| formula | theory | work of separation [J/m²] | shortest distance across [Å] | interface dipole [eV] |
|---|---|---|---|---|
| Cu2O(111) (Pn-3m)/6H SiC(0001)A stack, fit 2 | r²SCAN+rVV10 | 3.26 | 1.72 | 0.992 |
| HfPdSn(110) (F-43m)/KPrS2(10-14) (R-3m) stack | r²SCAN+rVV10 | 1.10 | 2.50 | 1.47 |
| Pnma SnS(100) on F-43m GaAs(111)A, fit 3 | r²SCAN+rVV10 | 0.506 | 2.45 | 0.0174 |
| BeO(0001)A (P63mc)/NaRhO2(0001) (R-3m) stack | r²SCAN+rVV10 | 1.23 | 1.86 | 0.768 |